At the r2SCAN level, yttrium diffusing by the vacancy mechanism in dititanium nitride (Ti2N) in P4_2/mnm (substitutional on the Ti site, paired with V_Ti) shows a magnetic moment of Y in the lowest-energy state of 0 Bohr magnetons, a ΔV_rel (ground state) of 7.2 Å³ and a d_min(Y-N) in the lowest-energy configuration of 2.19 Å.